4H-silicon carbide, Mn$_{\mathrm{Si}}$ center, 4H polytype, charge -1, spin 2, on the quasi-cubic site of Si, about Cs symmetry, nucleus: C with 3 Si at 1.83 to 1.87 Å and 1 Mn at 2.01 Å, 2.01 Å from the atom with the most spin / HSE06 / smallest-magnitude principal value of the ¹³C hyperfine tensor -8.33 MHz / A(¹³C) principal value (second largest in magnitude) -9.59 MHz / ¹³C hyperfine principal value A$_{zz}$ (largest in magnitude) -13.4 MHz / core-polarization contribution to the ¹³C isotropic hyperfine coupling constant 1.96 MHz